First-principles data

the reaction CH3CH(CH3)NCHCNC(CH2)CH2* → CH3CH(CH2)NCHCNC(CH2)CH2* + H* on Ni(111) by harmonic transition-state theory on rev-vdW-DF2 (remark: this method missed its lab check on barriers) => log₁₀ of the forward rate constant kf (s⁻¹) at 200 °C 5.8, log₁₀ of the forward rate constant kf (s⁻¹) at 300 °C 6.9, log₁₀ of the forward rate constant kf (s⁻¹) at 400 °C 7.8, common logarithm of the rate constant of the back reaction in s⁻¹ per site, at 300 °C and unit coverages 7.6